First-principles data

trigonal Mo1 Nb2 O6 (space group P3̄1m, no. 162) (P3̄1m ordered phase, 33% dissimilar pairs) was studied in PBEsol+DMFT, where its max. long-lived d moment (PM state) equals 0.267 Bohr magnetons, its largest instantaneous d-shell magnetic moment equals 1.690 Bohr magnetons and its QP mass enhancement equals 1.244.